Simulation summary

Q: What does r²SCAN give for a (112̄0)-oriented surface of In₂SrN₂ (P6₃/mmc, no. 194) (slab thickness = 5.2 Å)?
A: The surface energy σ is 1.28 J m-2.

Task: estimate the r²SCAN result for a (112̄0)-oriented surface of TiZrAs₂ (P3̄m1, no. 164) (slab thickness = 7.4 Å).
Answer: WF 4.21 eV

Q: What does rVV10 give for P substituting for S in NbWSSe3 (Pmn21) (1 in 4)?
A: The N(E) within ~0.4 eV of EF is 0.498 states/eV per atom.

Q: What does rev-vdW-DF2 give for a (100)-oriented surface of Al₄GaN₅ (I4̄, no. 82) (slab thickness = 10.4 Å)?
A: The E_vac − E_VBM is 5.93 eV.

Task: estimate the r²SCAN-L result for GaAlAg₄ (P321, no. 150) (remark: doubtful: it includes the strain energy of another functional's geometry).
Answer: formation enthalpy -0.01 eV/atom

Task: estimate the r²SCAN result for neutral C in an interstitial position (Cᵢ) in SnCu₃ (I4/mmm, no. 139) (calculated in a cell of 32 atoms).
Answer: N(E) within ~0.4 eV of EF 0.292 states/eV per atom

Task: estimate the GGA-PBEsol result for Mo8Cr (I4/mmm).
Answer: C33 483.9 GPa, C44 102.7 GPa, isotropic Poisson ratio (VRH) 0.308, aggregate compressional wave velocity VP 6.593 km s⁻¹, aggregate shear-wave velocity VS 3.470 km s⁻¹ and ΘD (elastic) 469.5 K

Task: estimate the r²SCAN result for a (001)-oriented surface of Ga₆Ni₅ (Immm, no. 71) (slab thickness = 17.8 Å).
Answer: N(E) within ~0.2 eV of EF 0.418 states/eV per atom

Task: estimate the r²SCAN+D3(BJ) result for a neutral Se-on-S antisite (site 2 of 3) in Mo2S3Se (Pmc21) (24-atom cell, from the pure elements).
Answer: formation energy 0.50 eV

Q: What does GGA-PBEsol give for the (100) surface of ScNbPt2Sn2 (Pmn21) (6.6 Å film)?
A: The mean nearest-neighbor separation is 2.647 Å, the height difference between the highest and lowest nuclei in the film is 4.948 Å and the minimum nearest-neighbour distance is 2.576 Å.

Q: What does GGA-PBEsol give for a neutral Cr-on-Sc antisite defect (CrSc) in CrZnScO₄ (Imma, no. 74) (calculated in a cell of 28 atoms)?
A: The net μ_spin per cell is 3 Bohr magnetons and the largest on-site spin moment is 2.478 Bohr magnetons.

Task: estimate the r²SCAN+SOC result for the (010) surface of SrCaAuAl (Amm2) (4.4 Å film) (remark: doubtful).
Answer: N(E) within ~0.2 eV of EF 0.646 states/eV per atom

Q: What does HSE give for Nb on the Sc site (NbSc) (8-fold site) in Sc₅Si₃ (P6₃/mcm, no. 193) (1 in every 30 substituted)?
A: The energy of substitution is 0.41 eV.

Task: estimate the vdW-DF3-opt1 result for Ag₆Zn₅Li₃ (Amm2, no. 38) (remark: doubtful: it includes the strain energy of another functional's geometry).
Answer: formation enthalpy -0.15 eV/atom

Q: What does optB88-vdW give for a (010)-oriented surface of AlCo₃Mn₂ (Cmmm, no. 65) (slab thickness = 5.9 Å)?
A: The N(E) within ~0.2 eV of EF is 1.018 states/eV per atom, the spin polarisation near the Fermi level is 13.09 % and the largest on-site spin moment is 3.033 Bohr magnetons.

Q: What does SevenNet-0 (machine-learned potential) give for LiAg4Zn4 (I4/mmm)?
A: The volume is 16.0 Å^3/atom.

Q: What does AM05 give for Pt on the Rh site (PtRh) in Rh₄CaP₃ (P4/mmm, no. 123) (1 in every 16 substituted) (remark: doubtful: it includes the strain energy of another functional's geometry)?
A: The energy of substitution is 0.65 eV.

Q: What does GGA-PBEsol give for a neutral Br-on-Bi antisite defect (BrBi) in Bi₂PrO₄Br (P4/mmm, no. 123) (calculated in a cell of 32 atoms)?
A: The N(E) within ~0.4 eV of EF is 0.821 states/eV per atom, the spin polarisation near the Fermi level is 85.86 %, the net μ_spin per cell is 4.006 Bohr magnetons and the largest on-site spin moment is 1.198 Bohr magnetons.

Task: estimate the PET-MAD-S 1.6 (machine-learned potential) result for In₃AlSbTe₃ (Immm, no. 71).
Answer: volume 28.2 Å^3/atom

Q: What does HSE give for Nb on the Ti site (NbTi) in Ta₂TiMgO₈ (C2, no. 5) (1 in every 4 substituted) (remark: doubtful: differences from other cells or methods may come from unequal k-meshes, smearings or other settings)?
A: The largest on-site spin moment is 0.517 Bohr magnetons.

Task: estimate the r²SCAN+rVV10 result for a (110)-oriented surface of Al₂FeSc (P4/mmm, no. 123) (slab thickness = 4.1 Å).
Answer: WF 3.74 eV

Q: What does HSE give for B on the P site (BP) in CuZr₄P (P4/mcc, no. 124) (1 in every 4 substituted)?
A: The energy of substitution is 2.24 eV.

Q: What does HSE give for a neutral Zn vacancy in Tl2ZnSiTe4 (I-42m) (32-atom cell)?
A: The theoretical largest energy gap near the Fermi level is 0.920 eV and the theoretical HOMO-LUMO gap is 0.000 eV.

Q: What does PBEsol+DMFT give for S substituting for O (next to 1 Cr) in CrIn2SbO8 (Cmmm) (1 in 16)?
A: The largest persistent d-electron local moment in the paramagnet is 1.757 Bohr magnetons and the largest instantaneous d-shell moment m_inst is 2.336 Bohr magnetons.